First-principles data

Formula & Symmetry & System & Theory & Remark & Result \\
\hline
SnSi5 & Imm2 & (010) face, 11.9-Å-thick slab passivated with hydrogen & DFT-PBE & - & ionisation energy 4.30 eV \\
Al2InScN4 & P3m1 & neutral Sc_Al center (site 2 of 2), supercell size: 32 atoms, reference: pure elements & DFT (LDA) & doubtful: it includes the strain energy of another functional's geometry & formation enthalpy -0.85 eV \\